Relaxed structures from a DFT study of Si on Hf's site next to Zr on Hf's site in HfO2 (P21/c)

They can include metastable forms, forms that only their symmetry keeps from distorting, and reference structures, such as a clean host or a free molecule. Many lattices were held, and may come from another functional. Learned potentials proposed many of the starting structures, and made any amorphous part.

A supercell with the defect (46 Hf, 96 O, 1 Si and 1 Zr atoms, charge -1, net moment 1 μB), relaxed in HSE06:
144
Lattice="-4.2489 10.3633 -5.2169 4.2489 10.3633 5.2169 11.0918 -5.1816 -5.2374" pbc="T T T"
Hf 7.734 5.396 -8.925
O 6.175 6.524 -7.959
O 6.644 3.85 -7.704
O 6.663 9.041 -7.742
O 8.483 0.875 -7.04
O 8.475 6.043 -7.038
O 3.382 6.068 -7.041
O 8.467 11.226 -7.035
Hf 5.084 10.153 -6.759
Hf 5.084 4.965 -6.746
Hf 7.296 2.371 -6.303
Hf 2.191 7.559 -6.308
Hf 7.317 7.564 -6.316
O 9.023 -1.731 -6.039
O 3.906 3.467 -6.02
O 9.02 3.454 -6.035
O 9.032 8.63 -6.049
O -1.196 8.654 -6.016
O 3.902 8.664 -6.018
O 10.864 -3.936 -5.355
O 10.862 1.249 -5.367
O 5.746 6.439 -5.35
O 10.848 6.442 -5.35
O 5.737 1.248 -5.332
O 0.637 6.442 -5.34
O 0.627 11.608 -5.328
O 5.741 11.619 -5.348
O 10.825 11.63 -5.301
O 6.21 3.92 -5.1
O 1.114 9.102 -5.103
O 6.224 9.11 -5.143
O 8.055 1.709 -4.431
O 2.945 6.886 -4.433
O 8.049 6.904 -4.437
O 2.957 12.044 -4.43
O -2.184 12.082 -4.41
O 8.037 12.097 -4.429
Hf 9.768 -2.38 -4.158
Hf -0.48 7.987 -4.17
Hf 4.66 7.985 -4.15
Hf 9.759 8.005 -4.167
Hf 4.631 2.798 -4.134
Hf 9.758 2.813 -4.148
Hf -0.456 13.168 -4.129
Hf 4.642 13.185 -4.139
Hf 9.762 13.167 -4.135
Hf 6.871 0.211 -3.699
Hf 11.983 0.197 -3.689
Hf 1.766 5.395 -3.703
Hf 6.865 5.409 -3.693
Hf 11.953 5.422 -3.716
Hf 1.767 10.57 -3.689
Hf 6.876 10.58 -3.713
Hf 11.98 10.589 -3.708
Hf 6.877 15.759 -3.703
O 8.593 -0.883 -3.422
O 3.468 4.307 -3.414
O 8.584 4.305 -3.426
O 3.441 9.426 -3.36
O -1.645 9.485 -3.405
O 8.601 9.51 -3.439
O 3.459 14.665 -3.414
O 8.588 14.673 -3.409
O 5.297 6.517 -2.752
O 10.417 6.518 -2.751
O 5.318 1.339 -2.726
O 10.419 1.338 -2.747
O 0.178 6.506 -2.74
O 0.19 11.668 -2.724
O 5.312 11.696 -2.733
O 10.422 11.704 -2.715
O 5.333 16.884 -2.741
O 5.799 9.015 -2.57
O 5.793 -1.33 -2.502
O 5.783 3.849 -2.491
O 0.671 3.85 -2.497
O 10.892 3.852 -2.514
O 0.658 9.013 -2.5
O 10.898 9.024 -2.512
O 0.661 14.165 -2.501
O 5.788 14.209 -2.505
O 12.744 6.045 -1.866
O 2.543 0.918 -1.823
O 7.624 0.877 -1.826
O 2.495 6.078 -1.799
O 7.624 6.063 -1.835
O 2.504 11.235 -1.811
O 7.617 11.235 -1.827
O 2.58 16.483 -1.841
Hf 4.211 -0.214 -1.537
Hf -0.906 4.946 -1.534
Hf 4.235 4.964 -1.513
Hf 9.312 4.97 -1.539
Hf -0.905 10.149 -1.53
Hf 9.329 10.136 -1.534
Zr 4.275 10.158 -1.52
Hf 4.209 15.335 -1.549
Hf -0.861 15.367 -1.532
Hf 1.344 2.366 -1.095
Hf 6.431 2.372 -1.08
Hf 11.558 2.383 -1.095
Hf 1.248 7.534 -1.144
Hf 11.561 7.539 -1.111
Hf 6.402 7.567 -1.053
Hf 1.33 12.736 -1.09
Hf 6.445 12.735 -1.078
Hf 1.301 17.923 -1.122
O 3.034 3.478 -0.788
O 8.151 3.463 -0.805
O 13.269 3.468 -0.816
O 8.19 8.625 -0.826
O 3.029 13.845 -0.798
O 2.982 8.667 -0.687
O 4.974 6.335 -0.176
O 10.004 6.431 -0.138
O 4.845 11.674 -0.115
O 5.481 9.216 -0.025
O 0.232 3.926 0.117
O 5.353 3.873 0.126
O 10.46 3.925 0.104
O 0.224 9.114 0.106
O 10.489 9.102 0.101
O 0.245 14.301 0.114
O 5.353 14.299 0.111
O 0.215 19.463 0.161
O 7.212 6.906 0.789
O 12.314 6.882 0.765
O 2 7.006 0.831
O 2.07 12.07 0.796
O 7.176 12.07 0.787
O 2.07 17.25 0.78
Si 3.221 8.148 0.912
Hf 8.903 7.991 1.065
Hf 3.791 13.171 1.079
Hf 5.966 5.454 1.517
Hf 5.972 10.518 1.515
O 2.619 4.342 1.787
O 2.598 9.433 1.783
O 7.74 9.497 1.796
O 2.6 14.667 1.814
O 4.431 11.708 2.489
O 4.504 6.419 2.628
O 5.023 9.16 2.865
Hf 3.401 10.126 3.702
